- CaAl2Si2-type BaMg2As2: DFT-r2SCAN hole mass in the heaviest direction 0.85 mₑ, holes' distance to the next band at their edge 0.00 eV, holes' least distance to the next band, among the states near their edge 0.00 eV, distance from the holes' edge to the other spin's 0.00 eV